| Compound | Symmetry | Case | Functional | Shortest F-Cu distance [Å] | Displacement of F off the lattice site [Å] |
|---|---|---|---|---|---|
| Cu | Fm-3m, No. 225 | Zn_Cu–F_Cu defect pair, 108-site supercell, 3.94 Å apart, on lattice sites 3.57 Å apart, sharing no host neighbours | r2SCAN | 2.23 | 0.41 |